First-principles data

an O vacancy with added F near the interface of amorphous Al2O3 on β-Ga2O3(-201), 1.1 Å into the β-Ga2O3 from interface 1 by r2SCAN (remark: one site in one model; not checked against measurements) -> binding energy (positive if bound) relative to interstitial F 4.5 Å into the β-Ga2O3 (Fermi level at the VBM of β-Ga2O3) 3.26 eV, binding energy (positive if bound) relative to interstitial F 4.5 Å into the β-Ga2O3 (Fermi level at mid-gap of β-Ga2O3) 4.90 eV, binding energy (positive if bound) relative to interstitial F 4.5 Å into the β-Ga2O3 (Fermi level at the CBM of β-Ga2O3) 1.88 eV